First-principles data

With LDA on r2SCAN+rVV10 geometries, we obtain for a free-standing (100) film of 8 cation layers cut from α-PbO2-type (Pbcn) TiO2 (indexed on a 4.5 × 5.5 × 4.9 Å cell, bare) (remark: not checked against measurements; these methods wrongly put other TiO2 phases below rutile) an energy above the bulk P42/mnm rutile phase of 288.8 meV per cation and a ΔE_bulk of the parent crystal vs. rutile (P42/mnm) of -28.2 meV per cation.